Formula, Case, Method, Remark, Result
Mo–O bond-breaking step in the wet etching of MoO₃ (modeled by the MoO₂(OH)-OMoO₂OH cluster) by aqueous HO₂⁻ with retention of the etchant's O–O bond, "explicit solvation by 3 further H2O, 1 mol dm⁻³ etchant, mechanism in which the metal first coordinates the new ligand", ωB97M-V/C-PCM//B3LYP-D4, "this method missed its lab check; includes the metal's uptake of water; the metal may hold too few waters; forms with a further bridge, which can be much lower, were left out", "Gibbs energy of the reactant complex relative to the separated reactants (25 °C) -101.8 kJ/mol; Gibbs energy of the first intermediate relative to the separated reactants (with the bond whole and a new group other than water on the metal, 25 °C) -112.1 kJ/mol; Gibbs energy of the second transition state relative to the separated reactants (H transfer, 25 °C) -88.0 kJ/mol; Gibbs energy of the second intermediate relative to the separated reactants (with the bond whole and a new group other than water on the metal, 25 °C) -128.7 kJ/mol; Gibbs energy of the third transition state relative to the separated reactants (Mo-O breaks, 25 °C) -75.8 kJ/mol"
Si–Ge oxidation by ClO⁻(aq) in SiGe modeled as the Si(GeH₃)₃-GeH₃ cluster, "one-step oxidation, [etchant] = 1 M, 3 extra explicit H2O", ωB97M-V/SMD//B3LYP-D4, this method missed its lab check, "Gibbs energy of the reactant complex relative to the separated reactants (25 °C) 26.1 kJ/mol; Gibbs energy of the transition state relative to the separated reactants (Si-O forms, Ge-O forms, Si-Ge breaks and O-Cl breaks, 25 °C) 74.8 kJ/mol; Gibbs energy of the product complex relative to the separated reactants (25 °C) -355.0 kJ/mol"
H₃PO₄-induced scission of the Si–O linkage of Si(OH)₃-OH in the aqueous phase, "without additional explicit water molecules, etchant 1 mol L⁻¹, associative route", DLPNO-CCSD(T)/CBS//B3LYP-D4 plus ωB97M-V/SMD solvation, this method missed its lab check, "Gibbs energy of the reactant complex relative to the separated reactants (25 °C) 15.6 kJ/mol; Gibbs energy of the first transition state relative to the separated reactants (Si-O forms and H transfer, 25 °C) 65.1 kJ/mol; Gibbs energy of the first intermediate relative to the separated reactants (adduct, 25 °C) 35.7 kJ/mol; Gibbs energy of the second intermediate relative to the separated reactants (adduct, 25 °C) 33.4 kJ/mol; Gibbs energy of the second transition state relative to the separated reactants (Si-O breaks, 25 °C) 35.3 kJ/mol; Gibbs energy of the product complex relative to the separated reactants (25 °C) 3.1 kJ/mol"
Si–Sn bond cleavage in SiH₂(OH)-SnH₃ (a cluster model of SiGeSn) by HF₂⁻ in aqueous solution, "3 extra explicit H2O, [etchant] = 1 M, associative pathway", ωB97M-V/SMD//B3LYP-D4, this method missed its lab check, "Gibbs energy of the reactant complex relative to the separated reactants (25 °C) 20.8 kJ/mol; Gibbs energy of the first intermediate relative to the separated reactants (adduct, 25 °C) 27.2 kJ/mol; Gibbs energy of the second intermediate relative to the separated reactants (with the bond broken and a new group on the center, 25 °C) -8.9 kJ/mol; Gibbs energy of the third transition state relative to the separated reactants (Si-F forms and H transfer, 25 °C) 10.1 kJ/mol; Gibbs energy of the third intermediate relative to the separated reactants (with the bond broken and a new group on the center, 25 °C) -8.0 kJ/mol; Gibbs energy of the fourth intermediate relative to the separated reactants (with the bond broken and a new group on the center, 25 °C) -21.5 kJ/mol"
the aqueous cleavage of the Si-Si bond of Si(OH)3-SiF3 (a cluster model of silicon) by OH⁻, "3 further explicit waters, etchant at 1 mol/L, associative path", ωB97M-V/SMD//B3LYP-D4, this method missed its lab check, "Gibbs energy of the reactant complex relative to the separated reactants (25 °C) -34.9 kJ/mol; Gibbs energy of the first transition state relative to the separated reactants (Si-O forms and 2 H transfers, 25 °C) 17.8 kJ/mol; Gibbs energy of the first intermediate relative to the separated reactants (adduct, 25 °C) -39.4 kJ/mol; Gibbs energy of the second transition state relative to the separated reactants (Si-Si breaks, 25 °C) -27.0 kJ/mol; Gibbs energy of the second intermediate relative to the separated reactants (with the bond broken and a new group on the center, 25 °C) -82.9 kJ/mol; Gibbs energy of the third intermediate relative to the separated reactants (with the bond broken and a new group on the center, 25 °C) -12.2 kJ/mol"
the aqueous cleavage of the Si-N bond of Si(NH2)3-NH2 (a cluster model of silicon nitride) by OH⁻, "no further explicit waters, etchant at 1 mol/L, associative path", ωB97M-V/SMD//B3LYP-D4, "this method missed its lab check; with so few waters the separated reactants lie too high, so the etchant seems too reactive", "Gibbs energy of the reactant complex relative to the separated reactants (25 °C) 16.2 kJ/mol; Gibbs energy of the first transition state relative to the separated reactants (Si-O forms, 25 °C) 54.3 kJ/mol; Gibbs energy of the intermediate relative to the separated reactants (adduct, 25 °C) 26.7 kJ/mol; Gibbs energy of the second transition state relative to the separated reactants (Si-N breaks and H transfer, 25 °C) 78.5 kJ/mol; Gibbs energy of the product complex relative to the separated reactants (25 °C) -45.1 kJ/mol"
aqueous cleavage of the Si-O bond of SiF-O at a bridgehead of the cage Si(OSiH2O)3SiH (a cluster model of SiO2) by H3PO4, "3 extra explicit H2O, [etchant] = 1 M, associative pathway", ωB97M-V/C-PCM//B3LYP-D4, this method missed its lab check, "Gibbs energy of the reactant complex relative to the separated reactants (25 °C) 33.9 kJ/mol; Gibbs energy of the first transition state relative to the separated reactants (Si-O forms, 25 °C) 58.2 kJ/mol; Gibbs energy of the intermediate relative to the separated reactants (adduct, 25 °C) 47.7 kJ/mol; Gibbs energy of the second transition state relative to the separated reactants (Si-O breaks and H transfer, 25 °C) 68.1 kJ/mol; Gibbs energy of the product complex relative to the separated reactants (25 °C) 15.0 kJ/mol"
aqueous-phase hydrolysis of the Zr-O linkage by H₃O⁺ in the Zr(OH)₃-OZr(OH)₃ cluster representing ZrO₂, "microsolvated with 1 extra H2O, 1 mol·L⁻¹ etchant, hydrolysis mechanism", r²SCAN-D4/SMD//B3LYP-D4, "this method missed its lab check; a structure keeps a stray imaginary mode; includes the metal's uptake of water; the metal may hold too few waters; with so few waters the separated reactants lie too high, so the etchant seems too reactive; forms with a further bridge, which can be much lower, were left out", Gibbs energy of the reactant complex relative to the separated reactants (25 °C) -69.0 kJ/mol
the aqueous cleavage of the Si-O bond of Si(CH3)2-O in the ring Si(CH3)2O(SiH2O) (a cluster model of a low-k organosilicate) by HF2⁻, "3 further explicit waters, etchant at 1 mol/L, associative path", LC-ωPBE-D3(BJ)/SMD//B3LYP-D4, this method missed its lab check, "Gibbs energy of the reactant complex relative to the separated reactants (25 °C) 32.6 kJ/mol; Gibbs energy of the first transition state relative to the separated reactants (Si-F forms and H transfer, 25 °C) 40.1 kJ/mol; Gibbs energy of the intermediate relative to the separated reactants (adduct, 25 °C) 15.4 kJ/mol; Gibbs energy of the product complex relative to the separated reactants (25 °C) -72.5 kJ/mol"
reaction of HF with Ti(OH)₃–OTi(OH)₃ (model compound for TiO₂) that cleaves the Ti–O linkage in aqueous solution, "explicit solvation by 4 further H2O, 1 mol dm⁻³ etchant, mechanism in which the metal first coordinates the new ligand", LC-ωPBE-D3(BJ)/SMD//B3LYP-D4, "this method missed its lab check; includes the metal's uptake of water; the metal may hold too few waters; forms with a further bridge, which can be much lower, were left out", "Gibbs energy of the reactant complex relative to the separated reactants (25 °C) 2.7 kJ/mol; Gibbs energy of the first transition state relative to the separated reactants (Ti-F forms, 25 °C) 15.8 kJ/mol; Gibbs energy of the intermediate relative to the separated reactants (with the bond whole and a new group other than water on the metal, 25 °C) -35.4 kJ/mol; Gibbs energy of the second transition state relative to the separated reactants (Ti-O breaks, 25 °C) -2.8 kJ/mol; Gibbs energy of the product complex relative to the separated reactants (25 °C) -3.2 kJ/mol"
SiH₂(SiH₃)-H cluster (silicon model) with its Si-H bond oxidized by H₂O₂ and NH₃ in aqueous solution, "stepwise oxidation mechanism, with 3 additional explicit waters, etchant as a preformed complex at 1 M", LC-ωPBE-D3(BJ)/SMD//B3LYP-D4, this method missed its lab check, "Gibbs energy of the reactant complex relative to the separated reactants (25 °C) 27.0 kJ/mol; Gibbs energy of the first transition state relative to the separated reactants (Si-O forms, 25 °C) 67.5 kJ/mol; Gibbs energy of the intermediate relative to the separated reactants (adduct, 25 °C) 62.2 kJ/mol; Gibbs energy of the second transition state relative to the separated reactants (H-O forms, Si-H breaks and O-O breaks, 25 °C) 131.8 kJ/mol; Gibbs energy of the product complex relative to the separated reactants (25 °C) -391.0 kJ/mol"
oxidation of the Si–Si bond in the silicon cluster model SiF₃-SiH₂SiH₃ by HO₂⁻ in aqueous solution, "microsolvated by 3 additional H2O, c(etchant) = 1 mol/L, oxidation in multiple steps", LC-ωPBE-D3(BJ)/SMD//B3LYP-D4, this method missed its lab check, "Gibbs energy of the reactant complex relative to the separated reactants (25 °C) 18.5 kJ/mol; Gibbs energy of the first intermediate relative to the separated reactants (adduct, 25 °C) -65.9 kJ/mol; Gibbs energy of the second transition state relative to the separated reactants (Si-O forms and 3 H transfers, 25 °C) -0.4 kJ/mol; Gibbs energy of the second intermediate relative to the separated reactants (adduct, 25 °C) -30.9 kJ/mol; Gibbs energy of the third transition state relative to the separated reactants (Si-O breaks, 25 °C) -29.0 kJ/mol; Gibbs energy of the third intermediate relative to the separated reactants (adduct, 25 °C) -57.3 kJ/mol"
"aqueous Si–Ge hydrolysis (cluster: SiH₃-GeH₃, model for: SiGe, reagent: H2O, assisting species: H₃PO₄)", "3 additional explicit water molecules, 1 M etchant, direct pathway without adduct formation", LC-ωPBE-D3(BJ)/SMD//B3LYP-D4, this method missed its lab check, "Gibbs energy of the reactant complex relative to the separated reactants (25 °C) 27.2 kJ/mol; Gibbs energy of the first transition state relative to the separated reactants (Si-O forms, Si-Ge breaks and H transfer, 25 °C) 133.2 kJ/mol; Gibbs energy of the intermediate relative to the separated reactants (with the bond broken and a new group on the center, 25 °C) 123.9 kJ/mol; Gibbs energy of the product complex relative to the separated reactants (25 °C) -28.6 kJ/mol"
the aqueous cleavage of the Si-Si bond of SiH(SiH3)2-SiH3 (a cluster model of silicon) by F⁻, "2 further explicit waters, etchant at 1 mol/L, associative path", ωB97M-V/SMD//B3LYP-D4, this method missed its lab check, "Gibbs energy of the reactant complex relative to the separated reactants (25 °C) 24.6 kJ/mol; Gibbs energy of the first transition state relative to the separated reactants (Si-F forms, 25 °C) 47.3 kJ/mol; Gibbs energy of the first intermediate relative to the separated reactants (adduct, 25 °C) 40.4 kJ/mol; Gibbs energy of the second transition state relative to the separated reactants (Si-Si breaks, 25 °C) 94.4 kJ/mol; Gibbs energy of the second intermediate relative to the separated reactants (with the bond broken and a new group on the center, 25 °C) 79.9 kJ/mol; Gibbs energy of the third transition state relative to the separated reactants (Si-O forms and H transfer, 25 °C) 92.6 kJ/mol"
"In-O bond cleavage of the In(OH)₂(H₂O)-OZn(OH)(H₂O)₂ cluster for an oxide of In, Ga, Zn or Sn such as IGZO or ITO, by H₃PO₄ in aqueous solution", "explicit solvation by 3 further H2O, 1 mol dm⁻³ etchant, mechanism in which the metal first coordinates the new ligand", ωB97M-V/C-PCM//B3LYP-D4, "this method missed its lab check; includes the metal's uptake of water; the metal may hold too few waters; forms with a further bridge, which can be much lower, were left out", "Gibbs energy of the reactant complex relative to the separated reactants (25 °C) -73.3 kJ/mol; Gibbs energy of the first transition state relative to the separated reactants (In-O forms, 25 °C) -67.4 kJ/mol; Gibbs energy of the intermediate relative to the separated reactants (with the bond whole and a new group other than water on the metal, 25 °C) -94.6 kJ/mol; Gibbs energy of the second transition state relative to the separated reactants (In-O breaks and H transfer, 25 °C) -61.4 kJ/mol; Gibbs energy of the product complex relative to the separated reactants (25 °C) -84.8 kJ/mol"
reaction of HF with InCl₂(H₂O)–OIn(OH)₂(H₂O) (model compound for In₂O₃) that cleaves the In–O linkage in aqueous solution, "explicit solvation by 3 further H2O, 1 mol dm⁻³ etchant, mechanism in which the metal first coordinates the new ligand", r²SCAN-D4/SMD//B3LYP-D4, "this method missed its lab check; includes the metal's uptake of water; the metal may hold too few waters; forms with a further bridge, which can be much lower, were left out", "Gibbs energy of the reactant complex relative to the separated reactants (25 °C) -65.9 kJ/mol; Gibbs energy of the first transition state relative to the separated reactants (In-F forms, 25 °C) -47.2 kJ/mol; Gibbs energy of the intermediate relative to the separated reactants (with the bond whole and a new group other than water on the metal, 25 °C) -83.9 kJ/mol; Gibbs energy of the second transition state relative to the separated reactants (In-O breaks, 25 °C) -52.1 kJ/mol; Gibbs energy of the product complex relative to the separated reactants (25 °C) -61.1 kJ/mol"
"GeH(GeH₃)₂-GeH₃ as a germanium cluster model, Ge-Ge bond oxidized by H₂O₂(aq) with HCl(aq)", "3 extra waters included explicitly, relative to the preassociated etchant at 1 M, single-step oxidation path", PBE0-D3(BJ)/SMD//B3LYP-D4, this method missed its lab check, "Gibbs energy of the reactant complex relative to the separated reactants (25 °C) 26.2 kJ/mol; Gibbs energy of the transition state relative to the separated reactants (2 Ge-O bonds form, Ge-Ge breaks, O-O breaks and H transfer, 25 °C) 131.9 kJ/mol; Gibbs energy of the product complex relative to the separated reactants (25 °C) -323.2 kJ/mol"
Al–O bond cleavage in Al(OH)₂(H₂O)-OAl(OH)₂(H₂O) (a cluster model of Al₂O₃) by H₂PO₄⁻ in aqueous solution, "explicit solvation by 3 further H2O, 1 mol dm⁻³ etchant, mechanism in which the metal first coordinates the new ligand", LC-ωPBE-D3(BJ)/SMD//B3LYP-D4, "this method missed its lab check; includes the metal's uptake of water; the metal may hold too few waters; forms with a further bridge, which can be much lower, were left out", "Gibbs energy of the reactant complex relative to the separated reactants (25 °C) -28.5 kJ/mol; Gibbs energy of the first transition state relative to the separated reactants (Al-O forms and H transfer, 25 °C) -9.6 kJ/mol; Gibbs energy of the intermediate relative to the separated reactants (with the bond whole and a new group other than water on the metal, 25 °C) -56.3 kJ/mol; Gibbs energy of the second transition state relative to the separated reactants (Al-O breaks, 25 °C) -24.2 kJ/mol; Gibbs energy of the product complex relative to the separated reactants (25 °C) -45.1 kJ/mol"
Si–Ge bond cleavage in Si(GeH₃)(OH)F-GeH₃ (a cluster model of SiGe) by HF₂⁻ in aqueous solution, "3 extra explicit H2O, [etchant] = 1 M, associative pathway", PBE0-D3(BJ)/SMD//B3LYP-D4, this method missed its lab check, "Gibbs energy of the reactant complex relative to the separated reactants (25 °C) 15.5 kJ/mol; Gibbs energy of the first transition state relative to the separated reactants (Si-F forms, 25 °C) 31.9 kJ/mol; Gibbs energy of the first intermediate relative to the separated reactants (adduct, 25 °C) 12.7 kJ/mol; Gibbs energy of the second intermediate relative to the separated reactants (with the bond broken and a new group on the center, 25 °C) 29.4 kJ/mol; Gibbs energy of the third transition state relative to the separated reactants (H transfer, 25 °C) 28.6 kJ/mol; Gibbs energy of the product complex relative to the separated reactants (25 °C) -87.1 kJ/mol"
aqueous cleavage of the Si-C bond of SiF3-CH2SiH3 (a cluster model of SiC or SiCO) by OH⁻ with N(CH3)4⁺, "3 extra explicit H2O, [preassociated etchant] = 1 M, associative mechanism", PBE0-D3(BJ)/SMD//B3LYP-D4, this method missed its lab check, "Gibbs energy of the reactant complex relative to the separated reactants (25 °C) 24.7 kJ/mol; Gibbs energy of the intermediate relative to the separated reactants (adduct, 25 °C) -52.7 kJ/mol; Gibbs energy of the second transition state relative to the separated reactants (Si-O forms, Si-C breaks and H transfer, 25 °C) 82.1 kJ/mol; Gibbs energy of the product complex relative to the separated reactants (25 °C) -136.1 kJ/mol"
"Ge-O bond breaking in the cluster Ge(GeH₃)(OH)₂-OGeH₃, modelling the native oxide of germanium, by OH⁻ in aqueous solution", "3 extra explicit H2O, [etchant] = 1 M, associative pathway", ωB97M-V/C-PCM//B3LYP-D4, this method missed its lab check, "Gibbs energy of the reactant complex relative to the separated reactants (25 °C) 0.8 kJ/mol; Gibbs energy of the first transition state relative to the separated reactants (Ge-O forms, 25 °C) 17.1 kJ/mol; Gibbs energy of the intermediate relative to the separated reactants (adduct, 25 °C) 5.3 kJ/mol; Gibbs energy of the second transition state relative to the separated reactants (Ge-O breaks, 25 °C) 18.0 kJ/mol; Gibbs energy of the product complex relative to the separated reactants (25 °C) 3.6 kJ/mol"
the aqueous cleavage of the Si-H bond of Si(SiH3)2(OH)-H (a cluster model of silicon) by HF2⁻ with NH4⁺, "3 further explicit waters, etchant at 1 mol/L, its parts already together, associative path", ωB97M-V/C-PCM//B3LYP-D4, this method missed its lab check, "Gibbs energy of the reactant complex relative to the separated reactants (25 °C) 27.0 kJ/mol; Gibbs energy of the first transition state relative to the separated reactants (Si-F forms and 2 H transfers, 25 °C) 64.7 kJ/mol; Gibbs energy of the intermediate relative to the separated reactants (adduct, 25 °C) 38.6 kJ/mol; Gibbs energy of the second transition state relative to the separated reactants (Si-H breaks and H transfer, 25 °C) 75.7 kJ/mol; Gibbs energy of the product complex relative to the separated reactants (25 °C) -60.6 kJ/mol"
"aqueous cleavage of the Si-Ge bond of SiH2-Ge on an edge of a ten-atom cage cut from silicon and capped with H, as on a (100) face, with Si elsewhere (a cluster model of SiGe) by HF", "3 extra explicit H2O, [etchant] = 1 M, associative pathway", r²SCAN-D4/SMD//B3LYP-D4, this method missed its lab check, "Gibbs energy of the reactant complex relative to the separated reactants (25 °C) 27.7 kJ/mol; Gibbs energy of the first transition state relative to the separated reactants (Si-F forms and H transfer, 25 °C) 74.7 kJ/mol; Gibbs energy of the first intermediate relative to the separated reactants (adduct, 25 °C) 68.6 kJ/mol; Gibbs energy of the second intermediate relative to the separated reactants (with the bond broken and a new group on the center, 25 °C) 77.5 kJ/mol; Gibbs energy of the third transition state relative to the separated reactants (2 H transfers, 25 °C) 72.3 kJ/mol; Gibbs energy of the product complex relative to the separated reactants (25 °C) -6.4 kJ/mol"
aqueous cleavage of the Si-As bond of SiF3-AsH2 (a cluster model of arsenic-doped silicon) by water, "neat H₂O, associative path, 3 added explicit H₂O", ωB97M-V/SMD//B3LYP-D4, this method missed its lab check, "Gibbs energy of the reactant complex relative to the separated reactants (25 °C) 28.6 kJ/mol; Gibbs energy of the first intermediate relative to the separated reactants (adduct, 25 °C) 18.7 kJ/mol; Gibbs energy of the second intermediate relative to the separated reactants (adduct, 25 °C) 20.6 kJ/mol; Gibbs energy of the third transition state relative to the separated reactants (Si-As breaks and 2 H transfers, 25 °C) 55.5 kJ/mol; Gibbs energy of the product complex relative to the separated reactants (25 °C) -54.8 kJ/mol"
"the aqueous cleavage of the Zn-O bond of Zn(OH)(H2O)2-OZn(OH)(H2O)2 (a cluster model of an oxide of In, Ga, Zn or Sn, such as IGZO or ITO) by HF2⁻ with NH4⁺", "3 further explicit waters, etchant at 1 mol/L, its parts already together, a path on which the metal first binds the new group", PBE0-D3(BJ)/SMD//B3LYP-D4, "this method missed its lab check; includes the metal's uptake of water; the metal may hold too few waters; forms with a further bridge, which can be much lower, were left out", "Gibbs energy of the reactant complex relative to the separated reactants (25 °C) -30.9 kJ/mol; Gibbs energy of the first transition state relative to the separated reactants (Zn-F forms, 25 °C) -17.9 kJ/mol; Gibbs energy of the second transition state relative to the separated reactants (Zn-O breaks, 25 °C) -6.3 kJ/mol; Gibbs energy of the product complex relative to the separated reactants (25 °C) -26.6 kJ/mol"
"the aqueous cleavage of the Si-C bond of Si(OH)3-CH2F (a cluster model of a low-k film, as made or after a plasma) by water", "3 further explicit waters, in pure water, associative path", PBE0-D3(BJ)/SMD//B3LYP-D4, this method missed its lab check, "Gibbs energy of the reactant complex relative to the separated reactants (25 °C) 4.8 kJ/mol; Gibbs energy of the intermediate relative to the separated reactants (adduct, 25 °C) 81.0 kJ/mol; Gibbs energy of the second transition state relative to the separated reactants (Si-C breaks and 2 H transfers, 25 °C) 175.5 kJ/mol; Gibbs energy of the product complex relative to the separated reactants (25 °C) -92.9 kJ/mol"
Si-N cleavage at SiF₂-NH in the silicon nitride ring model SiF₂NH(SiH₂NH) by HF + H₃O⁺ (aq), "3 extra explicit H2O, [preassociated etchant] = 1 M, associative mechanism", PBE0-D3(BJ)/SMD//B3LYP-D4, this method missed its lab check, "Gibbs energy of the reactant complex relative to the separated reactants (25 °C) 25.9 kJ/mol; Gibbs energy of the first intermediate relative to the separated reactants (adduct, 25 °C) -75.5 kJ/mol; Gibbs energy of the second intermediate relative to the separated reactants (adduct, 25 °C) -73.9 kJ/mol; Gibbs energy of the product complex relative to the separated reactants (25 °C) -132.4 kJ/mol"
reaction of HCl with WO₂(OH)–OWO₂OH (model compound for WO₃) that cleaves the W–O linkage in aqueous solution, "3 additional explicit water molecules, 1 M preassociated etchant, incoming ligand binds to the metal first", r²SCAN-D4/SMD//B3LYP-D4, "this method missed its lab check; includes the metal's uptake of water; the metal may hold too few waters; forms with a further bridge, which can be much lower, were left out", "Gibbs energy of the reactant complex relative to the separated reactants (25 °C) -33.2 kJ/mol; Gibbs energy of the intermediate relative to the separated reactants (with the bond whole and a new group other than water on the metal, 25 °C) -46.6 kJ/mol; Gibbs energy of the second transition state relative to the separated reactants (W-O breaks, 25 °C) 0.2 kJ/mol; Gibbs energy of the product complex relative to the separated reactants (25 °C) -15.0 kJ/mol"
Ge-Si bond breaking by F⁻(aq) in SiGe modeled as a GeH₂(SiH₃)-SiH₃ cluster, "6 additional explicit water molecules, 1 M etchant, direct pathway without adduct formation", PBE0-D3(BJ)/SMD//B3LYP-D4, this method missed its lab check, "Gibbs energy of the reactant complex relative to the separated reactants (25 °C) 19.0 kJ/mol; Gibbs energy of the first intermediate relative to the separated reactants (with the bond broken and a new group on the center, 25 °C) 163.0 kJ/mol; Gibbs energy of the second intermediate relative to the separated reactants (with the bond broken and a new group on the center, 25 °C) 162.9 kJ/mol; Gibbs energy of the third transition state relative to the separated reactants (H transfer, 25 °C) 162.6 kJ/mol; Gibbs energy of the product complex relative to the separated reactants (25 °C) 64.3 kJ/mol"
aqueous-phase oxidation by H₂O₂ of the Si-H bond in silicon modeled as a SiH(SiH₃)(OH)-H cluster, "microsolvated by 3 additional H2O, c(etchant) = 1 mol/L, oxidation in multiple steps", r²SCAN-D4/SMD//B3LYP-D4, this method missed its lab check, "Gibbs energy of the reactant complex relative to the separated reactants (25 °C) 17.8 kJ/mol; Gibbs energy of the intermediate relative to the separated reactants (adduct, 25 °C) 57.4 kJ/mol; Gibbs energy of the second transition state relative to the separated reactants (H-O forms, Si-H breaks, O-O breaks and H transfer, 25 °C) 68.6 kJ/mol; Gibbs energy of the product complex relative to the separated reactants (25 °C) -429.4 kJ/mol"
aqueous Si–N hydrolysis of the Si(OH)₃-NHSiH₃ cluster model of SiN_x with water as the attacking species, "neat H₂O, associative path, 4 added explicit H₂O", r²SCAN-D4/SMD//B3LYP-D4, this method missed its lab check, "Gibbs energy of the reactant complex relative to the separated reactants (25 °C) 6.9 kJ/mol; Gibbs energy of the first transition state relative to the separated reactants (Si-O forms, 25 °C) 68.4 kJ/mol; Gibbs energy of the first intermediate relative to the separated reactants (adduct, 25 °C) 63.4 kJ/mol; Gibbs energy of the second intermediate relative to the separated reactants (adduct, 25 °C) 68.0 kJ/mol; Gibbs energy of the third intermediate relative to the separated reactants (adduct, 25 °C) 21.7 kJ/mol; Gibbs energy of the fourth transition state relative to the separated reactants (Si-N breaks, 25 °C) 24.1 kJ/mol"
cleavage of the Si–N bond in the silicon nitride model cluster Si(NHSiH₃)(NH₂)₂-NHSiH₃ by aqueous OH⁻ in the presence of N(CH₃)₄⁺, "3 extra explicit H2O, [preassociated etchant] = 1 M, associative mechanism", LC-ωPBE-D3(BJ)/SMD//B3LYP-D4, this method missed its lab check, "Gibbs energy of the reactant complex relative to the separated reactants (25 °C) 26.8 kJ/mol; Gibbs energy of the first transition state relative to the separated reactants (Si-O forms, 25 °C) 51.7 kJ/mol; Gibbs energy of the first intermediate relative to the separated reactants (adduct, 25 °C) 25.3 kJ/mol; Gibbs energy of the second transition state relative to the separated reactants (H transfer, 25 °C) 52.5 kJ/mol; Gibbs energy of the second intermediate relative to the separated reactants (adduct, 25 °C) 51.1 kJ/mol; Gibbs energy of the third intermediate relative to the separated reactants (adduct, 25 °C) 45.6 kJ/mol"